{"compound": "a-As–Se (37 at.% As and 63 at.% Se)", "method": "a learned potential", "mass density ρm [g/cm3]": 4.246, "atomic density (N) [atoms/nm³]": 33.01, "average coordination number Z": 2.374}
{"compound": "amorphous Co–Ti–B–P alloy (67 at.% Co, 10 at.% Ti, 5 at.% B and 18 at.% P)", "method": "DFT-r2SCAN", "remark": "a learned potential made the glass", "material density [g/cm3]": 7.559, "average bond length [angstrom]": 2.491, "formation energy per atom [eV atom⁻¹]": -0.234}
{"compound": "amorphous Co80Zr13Y7", "method": "DFT-r2SCAN", "remark": "a learned potential made the glass", "material density [g/cm3]": 7.973, "average atomic coordination": 12.3, "average bond length [angstrom]": 2.671, "formation energy per atom [eV atom⁻¹]": -0.0129}
{"compound": "a-Si-Y-O-N (cation ratio Si:Y = 63:37, N/(N+O) = 0.45)", "method": "r2SCAN+rVV10", "remark": "a learned potential made the glass", "material density [g/cm3]": 3.858, "tensile modulus [GPa]": 133, "average cation coordination number": 4.85, "average bond length [angstrom]": 2.016, "formation energy per atom [eV atom⁻¹]": -2.42}
{"compound": "a-Al-Hf-Si-O-N (cation ratio Al:Hf:Si = 60:28:12, N/(N+O) = 0.44)", "method": "r2SCAN+rVV10", "remark": "a learned potential made the glass", "material density [g/cm3]": 5.426, "tensile modulus [GPa]": 173, "average cation coordination number": 4.73, "average bond length [angstrom]": 1.937, "formation energy per atom [eV atom⁻¹]": -2.43}
{"compound": "a-Ge–Te–Se (47 at.% Ge, 37 at.% Te and 16 at.% Se)", "method": "r2SCAN+rVV10", "remark": "a learned potential made the glass", "material density [g/cm3]": 5.249, "tensile modulus [GPa]": 26.6, "average atomic coordination": 2.96, "average bond length [angstrom]": 2.649, "formation energy per atom [eV atom⁻¹]": 0.00750}
{"compound": "amorphous Ge19S64Te17", "method": "r2SCAN+rVV10", "remark": "a learned potential made the glass", "material density [g/cm3]": 3.183, "tensile modulus [GPa]": 13.4, "average atomic coordination": 2.42, "average bond length [angstrom]": 2.293, "formation energy per atom [eV atom⁻¹]": -0.111}
{"compound": "amorphous Al54Hf24Zr22 oxide", "method": "r2SCAN+rVV10", "remark": "a learned potential made the glass", "material density [g/cm3]": 5.487, "tensile modulus [GPa]": 150, "average cation coordination number": 5.45, "average bond length [angstrom]": 1.976, "formation energy per atom [eV atom⁻¹]": -3.45}
{"compound": "amorphous Si13Sb11Te76", "method": "a learned potential", "mass density ρm [g/cm3]": 5.271, "atomic density (N) [atoms/nm³]": 27.84, "average coordination number Z": 2.631}
{"compound": "a-As–Sb–Te–Se (10 at.% As, 48 at.% Sb, 27 at.% Te and 15 at.% Se)", "method": "r2SCAN+rVV10", "remark": "a learned potential made the glass", "material density [g/cm3]": 5.727, "tensile modulus [GPa]": 23.4, "average atomic coordination": 2.74, "average bond length [angstrom]": 2.792, "formation energy per atom [eV atom⁻¹]": 0.00310}
{"compound": "a-Sn–Ge–Se–S (13 at.% Sn, 27 at.% Ge, 40 at.% Se and 20 at.% S)", "method": "r2SCAN+rVV10", "remark": "a learned potential made the glass", "material density [g/cm3]": 4.367, "tensile modulus [GPa]": 21.4, "average atomic coordination": 2.74, "average bond length [angstrom]": 2.460, "formation energy per atom [eV atom⁻¹]": -0.267}
{"compound": "amorphous Ti–Zr–Al alloy (56 at.% Ti, 32 at.% Zr and 12 at.% Al)", "method": "DFT-r2SCAN", "remark": "a learned potential made the glass", "material density [g/cm3]": 5.164, "average atomic coordination": 12.2, "average bond length [angstrom]": 2.991, "formation energy per atom [eV atom⁻¹]": 0.00714}
{"compound": "a-SnInSiWOx (Sn:In:Si:W = 64:17:10:9)", "method": "r2SCAN+rVV10", "remark": "a learned potential made the glass", "material density [g/cm3]": 6.332, "tensile modulus [GPa]": 110, "average cation coordination number": 5.58, "average bond length [angstrom]": 2.031, "formation energy per atom [eV atom⁻¹]": -1.91}
{"compound": "a-SiBaAlMgOx (Si:Ba:Al:Mg = 54:23:12:11)", "method": "r2SCAN+rVV10", "remark": "a learned potential made the glass", "material density [g/cm3]": 3.323, "tensile modulus [GPa]": 60.5, "average cation coordination number": 4.85, "average bond length [angstrom]": 2.101, "formation energy per atom [eV atom⁻¹]": -3.13}
{"compound": "a-AlSiBOx (Al:Si:B = 71:15:14)", "method": "r2SCAN+rVV10", "remark": "a learned potential made the glass", "material density [g/cm3]": 2.907, "tensile modulus [GPa]": 133, "average cation coordination number": 4.33, "average bond length [angstrom]": 1.746, "formation energy per atom [eV atom⁻¹]": -3.07}
{"compound": "a-SnZnZrOx (Sn:Zn:Zr = 47:30:23)", "method": "r2SCAN+rVV10", "remark": "a learned potential made the glass", "material density [g/cm3]": 6.102, "tensile modulus [GPa]": 123, "average cation coordination number": 5.63, "average bond length [angstrom]": 2.072, "formation energy per atom [eV atom⁻¹]": -2.20}